{"compound": "WMoSe2Te2", "space_group": "No. 187", "system": "+1.5% biaxial strain parallel to (0001), zero out-of-plane strain", "method": "LDA", "remark": "doubtful: the gap is so narrow that the bands may be inverted", "direction-averaged hole mass mh (harmonic mean) [m₀]": 0.505}
{"compound": "Sc2InAlN4", "space_group": "No. 12", "system": "shear strain of +1.5% between the [100] and [010] directions", "method": "GGA-PBE", "direction-averaged hole mass mh (harmonic mean) [m₀]": 0.804, "ΔE vs. the undeformed cell [meV/atom]": 0.626, "shear stress τ [GPa]": 1.196}
{"compound": "baddeleyite-type titania", "method": "GGA-PBEsol", "remark": "doubtful", "direction-averaged hole mass mh (harmonic mean) [m₀]": 2.491, "lab value": "TiO2 (anatase, I41/amd): hole mass = 0.8 m_e"}
{"compound": "MoSeTe", "space_group": "No. 160", "method": "rev-vdW-DF2", "direction-averaged hole mass mh (harmonic mean) [m₀]": 1.156}
{"compound": "Pb2OF5", "space_group": "No. 12", "method": "GGA-PBEsol", "direction-averaged hole mass mh (harmonic mean) [m₀]": 1.345}
{"compound": "Lu4AlNbO10", "space_group": "No. 9", "system": "+4.5% biaxial strain parallel to (001)", "method": "GGA-PBE", "remark": "doubtful", "direction-averaged hole mass mh (harmonic mean) [m₀]": 8.174, "ΔE vs. the undeformed cell [meV/atom]": 23.40}
{"compound": "MgSn5O6", "space_group": "No. 99", "method": "revPBE+D3", "direction-averaged hole mass mh (harmonic mean) [m₀]": 1.279}
{"compound": "AlSc4N5", "space_group": "No. 166", "system": "-1% biaxial strain parallel to (0001)", "method": "GGA-PBE", "remark": "doubtful: the gap is so narrow that the bands may be inverted", "direction-averaged hole mass mh (harmonic mean) [m₀]": 0.396}